Calculated properties

Ti6Ta2Mo (P-3), (11-20) surface, 15.7 Å film | hybrid DFT (HSE06) | calculated electronic band gap: 0.0 eV
Ti3VIn2 (Amm2, orthorhombic) | DFT (r2SCAN) (remark: doubtful) | V/N: 18 Å3/atom
SrGaSiH (P3m1, trigonal), (11-20) surface, 8.3 Å film | hybrid DFT (HSE06) | ionization potential: 4.2 eV
SnGe3 (I-42d, tetragonal), substitutional Sb impurity at the Sn site, 1 in 8 | hybrid DFT (HSE06) | energy of substitution: 0.7 eV